* B₂FeNb₂(211) slab in P4/mbm, #127: r2SCAN surface energy 3.20 J m-2
* FeGd₃O₆(110) slab in Cmc2₁, #36: r2SCAN E_vac − E_VBM 4.68 eV
* 4H-ZnS in P63mc: HSE06 computed min. direct gap 3.41 eV; vs experiment: band gap = 3.85 eV (4H)
* RbCu3S2 in C2/m: r2SCAN clamped-ion permittivity ε∞ computed with the r2SCAN functional 7.04